DFT results

The (111) surface of Ba [Fm-3m] (3.6 Å film) was studied in PET-OMat-S (machine-learned potential), where its surface formation energy equals 0.30 J/m^2. the cubic HgTe (110) surface [F-43m] (6.9 Å thick film) was studied in DFT-PBEsol, where its surface formation energy equals 0.21 J/m^2.